DFT results

monolayer MoS2 containing O_S substitutional defects at 2.9 nm⁻², recoil ejection of MoO2 from the surface, kick along the outward normal to the group MoO2 as a whole with ligands that it shared with its neighbours, which has 4 Mo-S and 4 O-Mo bonds to the surface and whose Mo lies 1.66 Å below the highest atom, 1.40 nm² cell at 0 K, one trajectory after a recoil of 19.18 eV by r2SCAN molecular dynamics → largest force drawing MoO2 back toward the surface 13.8 eV/Å, Δz of MoO2 at F_max 0.680 angstrom, angle between the MoO2 velocity and the surface normal at the moment of escape 48 °, translational kinetic energy of MoO2 parallel to the surface at the moment of escape 0.37 eV, rovibrational kinetic energy of MoO2 as it clears the surface 2.46 eV, slab kinetic energy at the moment of MoO2 escape 2.74 eV